β-AlxIn1−xGaO3 (x = 0.75)/β-(AlxGa1−x)2O3 (x = 0.75) interface on β-Al1.25Ga0.75O3(010)
functional: a dielectric-dependent hybrid + spin-orbit coupling
band offset CBM(β-Al1.5Ga0.5O3) − CBM(β-Al0.75In0.25GaO3): 1.08 eV
theoretical band gap of β-Al0.75In0.25GaO3: 5.68 eV
theoretical band gap of β-Al1.5Ga0.5O3: 7.00 eV

Ti(10-11)/YAlO3(001) interface
functional: r2SCAN+rVV10 with HSE06 band edges
remark: this method failed a lab check: a barrier's change between two metals on one substrate
electron injection barrier: 2.73 eV
hole injection barrier: 4.62 eV

Ac(110) deposited on B(11-20)
functional: r2SCAN+rVV10
shortest interatomic distance across the interface: 2.61 Å
interface dipole barrier: -0.916 eV

Ca4Sb2O(001) deposited on SrGd2O4(001)
functional: r2SCAN+rVV10
work per unit area to separate the interface into two free surfaces: 0.986 J m⁻²
shortest interatomic distance across the interface: 2.30 Å
interface dipole barrier: 0.666 eV

MgCl2(0001) deposited on CuGaS2(110), coincidence cell 2
functional: r2SCAN+rVV10
work per unit area to separate the interface into two free surfaces: 0.166 J m⁻²
shortest interatomic distance across the interface: 3.39 Å
interface dipole barrier: -0.0159 eV

Ce(001)/YF3(010) interface
functional: r2SCAN+rVV10
interfacial distance: 2.09 Å

ZrSi3 (space group Cmcm)
functional: DFT (r2SCAN)
ΔE_f: -0.39 eV per atom

PbSe(100) deposited on TbN(100)
functional: r2SCAN+rVV10
work per unit area to separate the interface into two free surfaces: 0.710 J m⁻²
shortest interatomic distance across the interface: 2.44 Å
interface dipole barrier: 0.822 eV

ε-GaSe(0001) with a Na2HgO2(001) overlayer
functional: r2SCAN+rVV10 with HSE06 band edges
band offset VBM(Na2HgO2) − VBM(GaSe): 0.788 eV
band offset CBM(Na2HgO2) − CBM(GaSe): 1.80 eV

W(110)/HfC(110) interface
functional: r2SCAN+rVV10
reversible work per unit area to separate the interface into two free surfaces: 4.99 J m⁻²
effective work of adhesion min(W_sep, 2γ_metal): 4.99 J m⁻²
equilibrium wetting angle θ_eq: 73.9 deg
interfacial distance: 1.75 Å

Al(110)/Li2S(111) interface
functional: r2SCAN+rVV10 with HSE06 band edges
remark: this method failed a lab check: a barrier's change between two metals on one substrate
electron injection barrier: 1.99 eV
hole injection barrier: 2.34 eV

TaB2(10-12)/Lu2Si2O7(110) interface
functional: r2SCAN+rVV10 with HSE06 band edges
remark: this method failed a lab check: a barrier's change between two metals on one substrate
electron injection barrier: 1.93 eV
hole injection barrier: 4.79 eV

rhombohedral Al2O3(01-12) deposited on rhombohedral Ga2O3(01-12), coincidence cell 2
functional: r2SCAN+rVV10
work per unit area to separate the interface into two free surfaces: 3.82 J m⁻²
shortest interatomic distance across the interface: 1.85 Å
interface dipole barrier: -0.452 eV

Co(0001)/Ti-terminated PbTiO3(100) interface
functional: r2SCAN+rVV10
remark: this method failed a lab check: a work of adhesion's change between two substrates
reversible work per unit area to separate the interface into two free surfaces: 1.70 J m⁻²
effective work of adhesion min(W_sep, 2γ_metal): 1.70 J m⁻²
equilibrium wetting angle θ_eq: 110 deg

amorphous SixGe1−xO2 (x = 0.7) gate dielectric on GaN
functional: DFT (r2SCAN)
remark: a learned potential made the glass
ρ (insulator): 2.60 g/cm3
optical dielectric constant of the insulator: 2.22

Li2Te(111) with a hexagonal ZnS(0001)A [4H polytype] overlayer
functional: r2SCAN+rVV10 with HSE06 band edges
band offset VBM(ZnS) − VBM(Li2Te): -1.66 eV
band offset CBM(ZnS) − CBM(Li2Te): -1.14 eV